DFT results

When Mn3 O10 Sr4 in Cmce, #64 is calculated with r2SCAN+U, the density is 5.24 g/cm³ and the ΔE vs. competing phases is 4 meV per atom.
When the (110) B4 Ir4 Sr1 surface in P42/n, #86 is calculated with GGA-PBEsol, the work function φ is 2.78 eV.
When Ba1 Li2 Te2 in Pnma, #62 is calculated with HSE06 hybrid DFT, the computed min. direct gap is 2.47 eV.
We ran AFQMC on cohesion (with the RPA's size correction) on TlSbTe2 in R-3m and found that its E_coh (AFQMC) is 2.72 eV per atom and its relative correlation contribution to the cohesive energy is 78 %.
We ran HSE06 hybrid DFT on Sr9Ag2Cd4O14 in C2/m and found that its heat of formation is -1.98 eV per atom.
When Cu1 Sc1 Si1 in Pnma, #62 is calculated with r2SCAN meta-GGA, the net magnetic moment μ is 0.00 Bohr magnetons per atom.
When iron mononitride (FeN) in F-43m, #216 is calculated with r2SCAN+rVV10, the heat of formation is -0.19 eV per atom.
When barium tetrahydroaluminate (BaAl2H8) in R-3m, #166 is calculated with r2SCAN meta-GGA, the computed VBM–CBM gap is 4.27 eV.